Calculated properties

diamond cubic Si, complex formed by an Al substitutional and a Ga substitutional, charge -1, spin 1/2, about C3v symmetry, nucleus: Al with 3 Si at 2.41 Å and 1 Ga at 2.60 Å, part of the defect, 2.6 Å from the atom with the most spin | r2SCAN on HSE06 geometries (remark: the isotropic part lacks core polarization) | a_iso(²⁷Al): 67.1 MHz | b(²⁷Al) = (A∥ − A_iso)/2: 29.4 MHz
Cl solute atom in the Σ9 (221)/[1-10] symmetric tilt GB of face-centred cubic Rh, solute coverage of one atom per 0.87 nm² | GGA-PBEsol (remark: only its sign in r2SCAN was checked against measurements) | Rice-Wang change in work of separation per solute atom, solute left in its as-cleaved position (negative if embrittling): -2.74 eV
amorphous In-Ga oxide (In:Ga = 2:1), Ga atom (bonded to 5 O; 3.89 Å from the defect) at an O vacancy (charge +2; the missing O was bonded to 3 In and 1 Ga; nearest metals Ga at 2.1 Å, In at 2.2 Å, In at 2.6 Å, In at 2.6 Å and Ga at 3.3 Å) | r²SCAN (remark: such values missed their lab check; a learned potential made the glass) | nuclear quadrupole coupling constant C_Q of ⁷¹Ga: 11.8 MHz | η (EFG): 0.48
Ru(0001) surface, no adsorbates or surface termination groups, reaction AlMe2* → AlMe* + Me* (further dissociation; following AlMe3 → AlMe2* + Me*; the grafted Al is bonded to three Ru of the surface), slab model with a 1.01 nm² lateral cell | r2SCAN+rVV10 (remark: a ligand had already left the adsorbed group, unlike in the equation; the starting fragment isn't quite the equation's; the surface rearranged as it relaxed) | ΔE_ZPE of activation: -0.03 eV
CHCO on Mo(111) | r2SCAN+rVV10//rev-vdW-DF2 (remark: the same calculation in rev-vdW-DF2 missed its lab check) | E_f [CH4(g)/H2O(g)/H2(g) reference]: 1.20 eV
O in the asymmetric 52.2° Σ75 GB with boundary planes (3 -4 0) and (2 -11 10) in CsCl-structure NiAl, lowest-energy configuration from the search, coverage 3.25 nm⁻² | LAK + Landauer transport (remark: the same calculation in r2SCAN missed its lab check on pure metals' clean boundaries; includes any change in the boundary's own structure; a lower structure may exist; may depend on the cell's size; may not be converged) | ΔγGB (specific resistance change from the clean GB): 0.299 fΩ m²
TiO2/SnO2 superlattice (anatase structure, (001) orientation), cation planes per layer: 1 and 1 alternating, stress: 0, space group: I-4m2, axes: ideal anatase cell, a ≤ b | r2SCAN+rVV10 (remark: this method missed its lab check) | a-axis soft-mode frequency: 107 cm⁻¹ | frequency of the b-polarised soft phonon: 107 cm⁻¹ | soft-mode wavenumber along c: 332 cm⁻¹ | soft-mode share of the a-axis lattice permittivity: 0.36 | b-axis soft-mode contribution normalized to the b-axis ionic dielectric constant: 0.36 | relative weight of the soft mode in the phonon part of the permittivity (E ∥ c): 0.24
Ir (space group No. 225), Ga_Ir at the (111) intrinsic stacking fault | r²SCAN | net atomic charge of Ga from Bader analysis, site nearest the fault plane: 0.93 e | d_min(Ga–X) at the site nearest the fault plane, X = any neighboring atom: 2.714 Å | QTAIM charge of Ga at a site remote from the fault: 0.93 e | distance between Ga and its closest neighboring atom, far from the fault: 2.715 Å | V_rel (far from the fault): -0.1 Å^3
Ta(NH)F* dissociation into TaF* + NH* on the nitrogen-terminated (10-11) surface of ε-TaN | RPBE//rev-vdW-DF2 (remark: this method puts whole depositions too far uphill) | reaction energy E_rxn, non-interacting separate adsorbates: 0.30 eV
an extra Mo atom in porous organosilicate glass (SiCOH) with two methyl groups to three Si, charge +1, Fermi level at mid-gap, mean over cells' lowest sites | DD-PBE0 on r2SCAN geometries (remark: not checked against measurements; the glass is a bond-switching model) | insertion energy relative to an isolated Mo atom: -1.47 eV
amorphous In-Ga-Zn-O (In:Ga:Zn = 1:1:4), O atom (bonded to 1 Ga and 3 Zn at 1.82 to 2.44 Å), defect-free, melt-quenched sample 2 | r²SCAN (remark: such values missed their lab check; a learned potential made the glass) | ¹⁷O QCC (C_Q): 2.21 MHz | η (EFG): 0.69
gaseous Sb(vinyl)Cl, name: chloro(vinyl)antimony | ωB97M-V//ωB97X-D3(BJ) (remark: not checked against measurements) | adiabatic ionization potential: 7.79 eV
InGaZnO4 in the amorphous state, Ga atom (bonded to 4 O; 3.62 Å from the defect) at an O vacancy (charge 0; the missing O was bonded to 2 In and 1 Zn; nearest metals In at 1.8 Å, In at 1.8 Å, Zn at 2.9 Å, Zn at 3.4 Å and Ga at 3.6 Å) | r²SCAN (remark: not checked against measurements; a learned potential made the glass; with the core hole its sign may differ) | Ga 1s binding energy shift without final-state effects, relative to the Ga average in the defect-free film: -0.05 eV | initial-state Ga 1s core-level binding energy shift relative to the same atom in the defect-free structure: 0.03 eV
a free-standing (110) film of 2 cation layers cut from tetragonal (P42/nmc) Hf0.5Zr0.5O2, indexed on a 3.6 × 3.6 × 5.2 Å cell, Hf and Zr in alternate planes, with 2 H2O taken up on each face per 26 Å² cell | r2SCAN on r2SCAN+rVV10 geometries (remark: not checked against measurements; sensitive to the arrangement of H) | magnitude of the vacuum potential step across the slab: 0.02 eV
low quartz (O2Si), P incorporated on the O sublattice, total spin moment of 0 μB in the +5 charge state and 1 μB in the +4 charge state | HSE (remark: it has rearranged away from the named sites; an unsure charge correction; such energies were too low in their lab check) | vertical emission energy for radiative capture of an electron by the defect in charge state +5: 3.55 eV | Franck-Condon photoionization energy for hole release from charge +5: 4.27 eV
neutral Be atom interacting with a neutral Br atom in vacuum, energy: CM frame, scattering: classical, potential: repulsive part, state: lowest found | scalar-relativistic ωB97M-V (remark: not checked against measurements) | momentum-transport cross section for collisions at 100 eV: 2.19 Å² | momentum-transport cross section for collisions at 300 eV: 1.11 Å² | momentum-transport cross section for collisions at 1000 eV: 0.476 Å² | momentum-transport cross section for collisions at 3000 eV: 0.181 Å²
amorphous In-Zn oxide (In:Zn = 1:3), O atom (bonded to 1 In and 3 Zn; to 1 In and 2 Zn without the defect; 2.68 Å from the defect) at interstitial H (charge -1; as H on metal; nearest metals Zn at 1.7 Å, In at 1.9 Å, Zn at 2.6 Å, Zn at 2.8 Å and Zn at 3.2 Å) | r²SCAN (remark: such values missed their lab check; a learned potential made the glass; usually not the lowest form at this charge) | ¹⁷O QCC (C_Q): -1.91 MHz | η (EFG): 0.89
the gas-phase oxidative addition RhCl(PF3) + SiH2Cl2 → Rh(SiH2Cl)Cl2(PF3) | ωB97X-D3(BJ) | S(TS) − ΣS(isolated starting reactants) at 298 K and 1 bar for step 2 of 2 on the singlet path: -191.6 J/(mol K) | vibrational zero-point term in H(TS) − H(separated reactants) for elementary step 2 of 2 along the singlet route: 3.5 kJ/mol
zinc blende AsGa (space group No. 216), complex formed by N incorporated on the As sublattice and Si incorporated on the As sublattice, charge -1, atom: Si with 4 Ga at 2.37 to 2.42 Å, part of the defect | r2SCAN ΔSCF (remark: such values missed their lab check; one k-point can split like atoms by about 0.3 eV; the frozen core may make Si's shifts 10 to 20% too large) | Si 2p XPS chemical shift vs. Si on the Ga site (q = +1): -2.94 eV | initial-state Si 2p binding-energy shift with respect to the Si_Ga defect with charge +1: -2.85 eV | core-hole screening contribution to the Si 2p binding-energy shift with respect to substitutional Si_Ga with charge +1: -0.09 eV
O vacancy holding one H in amorphous Ga-Zn oxide (Ga:Zn = 1:2), Ga–H–Zn bridge in charge state +1, Ga–H 1.65 Å, H–Zn 1.85 Å, min. H···O separation 2.84 Å | r²SCAN (remark: a learned potential made the glass; this method's wavenumbers just missed their lab check) | highest harmonic wavenumber of H: 1550 cm⁻¹ | net atomic charge of H from Bader analysis: -0.46 e
PtTl2 (space group No. 140), r²SCAN geometry | LAK + Boltzmann transport with a constant mean free path (remark: not checked against measurements) | three-axis-averaged transverse orbital Δρ/ρ(0) at Bℓ = 100 T nm (ℓ the mean free path): 3.0 % | three-axis-averaged transverse orbital Δρ/ρ(0) at Bℓ = 1000 T nm (ℓ the mean free path): 80 % | three-axis-averaged longitudinal orbital magnetoresistance at Bλ = 100 T·nm: 1.6 % | three-axis-averaged longitudinal orbital magnetoresistance at Bλ = 1000 T·nm: 24 %
amorphous In-Ga-Zn-O (In:Ga:Zn = 1:3:6), O atom (neighbours Ga at 1.89 Å (which has 4 O), Ga at 1.91 Å (4 O), Zn at 2.06 Å (5 O), Zn at 2.11 Å (4 O)), pristine, quenched model 1, 1 eV broadening, energies calibrated against the measured ZnO peak | LAK with a full core hole on r2SCAN geometries (remark: not checked against measurements; a learned potential made the glass) | height of the only peak in the O K-edge absorption cross-section: 1.51 Mb
gaseous Co(NO)(PF3), name: nitrosyl(trifluorophosphine)cobalt | ωB97M-V//ωB97X-D3(BJ) (remark: not checked against measurements; spin-contaminated) | adiabatic ionization potential: 7.16 eV
wurtzite AlN with 25% Y on the cation sublattice, the Y atoms occupying only every other basal plane, fully relaxed Al36Y12N48 supercell | HSE | ε⊥(0) relative to c at fixed strain: 9.97 | ε∥(0) for E ∥ c at fixed strain: 10.44
rutile-type TiO2 with 1 Si substituted for Ti per 8 formula units, (110)-oriented film, pseudomorphic on RuO2, P1 symmetry, axes of the ideal rutile cell with a ≤ b | GGA-PBEsol (remark: the same calculation in PBEsol on the r2SCAN+rVV10 structure missed its lab check; for one orientation of the dopants) | optical dielectric constant along the a axis: 6.88 | ε^∞_bb: 6.89 | ε∞ along c: 7.73
aqueous cleavage of the Si-O bond of SiF2-O in the ring SiF2O(SiH2O)3 (a cluster model of SiO2) by water (helped by H3PO4), associative pathway, 3 additional explicit waters, etchant concentration 1 mol/L | PBE0-D3(BJ)/SMD//B3LYP-D4 (remark: this method missed its lab check) | Gibbs free energy barrier at 25 °C (largest rise from the reactants or any preceding minimum): 52.4 kJ/mol | log10 of the per-bond transition state theory rate in s⁻¹ at 25 °C in 1 M etchant: 3.6
amorphous HfO2 with 6.7 OH per 100 Å² of surface, reaction [C5H7O2]* + Hf(MeCp)2Me(OMe) → Me* + [C5H7O2]Hf(MeCp)2(OMe)* (Hf(MeCp)2Me(OMe) = methoxo(methyl)bis(methylcyclopentadienyl)hafnium) at a full inhibitor layer of acetylacetone (enol) (bound by Hacac + OH* → C5H7O2* + H2O; 3.3 per nm²), 1.19 nm² of surface per supercell | optB88-vdW//r2SCAN+rVV10 (remark: not checked against measurements; a product has no bond to the surface, and might desorb; one patch of a glass that a learned potential made) | reaction energy from the separated reactants to the adsorbed products: -0.22 eV
aqueous oxidation of the Si-Si bond of SiF-Si across the dimer of a nine-atom cage cut from Si(100) and capped with H (a cluster model of silicon) by peracetic acid, with 3 extra water molecules treated explicitly, 1 mol L⁻¹ etchant, oxidation via a multistep mechanism | PBE0-D3(BJ)/SMD//B3LYP-D4 (remark: this method missed its lab check) | reactant-complex free energy at 25 °C, referenced to the free reactants: 24.1 kJ/mol | first transition-state free energy with respect to infinitely separated reactants (silicon–oxygen bond formation and hydrogen transfer, 25 °C): 66.6 kJ/mol | free energy ΔG of the reaction intermediate referenced to infinitely separated reactants (adduct, 25 °C): 65.5 kJ/mol | TS2 free energy at 25 °C referenced to infinitely separated reactants (Si-O bond making, Si-Si and O-O bond breaking, 2 H transfers): 65.3 kJ/mol | ΔG of the product complex vs. separated reactants (25 °C): -466.5 kJ/mol
RuAl (space group Pm-3m), free-standing 2.95 nm thick (110) film, 14 atomic layers, 300 K, current along [001] | r²SCAN (remark: not checked against measurements; magnetic here, unlike the bulk, perhaps spuriously; functionals differ widely on its moments) | ballistic conductance per unit width: 45.0 G₀/nm | conductance per unit cross-section in the ballistic limit: 1.18 ×10¹⁵ S/m² | ratio of ballistic conductance per cross-sectional area to that of the bulk: 0.931 | conductivity ratio σ/σ_bulk assuming equal, constant relaxation times: 0.804 | G↑/(G↑ + G↓) in the ballistic limit (↑ = majority spin): 50 %
Hf0.5Zr0.5O2 in the polar orthorhombic Pca2_1 structure with Y replacing 6.25% of the cations and O vacancies on 1.56% (compensating) and 3.12% (uncompensated) of the O sites, stress-free, Hf15Zr15Y2O61 SQS supercell, one configuration | HSE (remark: not checked against measurements) | average low-frequency dielectric constant at constant strain: 23.2 | ⟨ε∞⟩: 4.83 | static dielectric tensor component ε11 at fixed strain, with 1 along the long axis a: 19.8 | ε22^S (static): 24.2 | static dielectric tensor component ε33 at fixed strain, with 3 along the polar axis c: 25.6
InP (space group No. 216), interstitial sodium at a coherent (111) twin boundary, twinned by rotation, not reflection, net charge +1 | HSE06 on r2SCAN geometries (VASP) (remark: not checked against measurements; uncertain by about 0.005 eV from the potential step across the fault) | minimum segregation energy over sites in the planar fault, for the side of the polar fault on which the defect has the lower energy, negative if bound to the fault: -0.253 eV
pristine (001) facet of C54-type TiSi2, surface Ti atom (bonded to 8 Si, and to C of the adsorbate; level with the adsorbate-free surface's top heavy atom) beside reacted SiHMe3 (split into C3H9Si (on Si and Ti) and H (on Si and Ti)), adsorbate coverage of 0.64 per nm² | r2SCAN ΔSCF on r2SCAN+rVV10 geometries (remark: its lab check passed, but had no case like this; the thin slab distorts; the surface is metastable, as it has a lower form; other products may be lower) | binding energy offset of the titanium 2p3/2 photoemission peak from the substrate's own peak: 0.59 eV | initial-state Ti 2p3/2 chemical shift referenced to the substrate signal: 1.03 eV | final-state component of the Ti 2p3/2 CLS (referenced to the substrate line): -0.44 eV